Simulation summary

According to r2SCAN0, rhombohedral magnesium cadmium telluride MgCdTe2 in #160 (ε_[0001] = -3%, uniaxial) has a calculated smallest direct gap of 2.995 eV.

According to DFT-HSE06, tetragonal zinc indium tin nitride ZnIn2SnN4 in #82 (+4.5% shear, axes [100] and [001]) has a calculated smallest direct gap of 0.745 eV, an E(ε) − E(0) of 8.946 meV/atom and a σ_shear of 4.501 GPa.

According to DFT-HSE06, Pb3SnS4 in Amm2 (+1.6% biaxial strain in the (001) plane, other dimensions held) has a calculated smallest direct gap of 1.542 eV.

According to rMS-RPBEl, GeSi3 in P-6m2 (on the lattice of SnSi3) has a calculated smallest direct gap of 0.850 eV.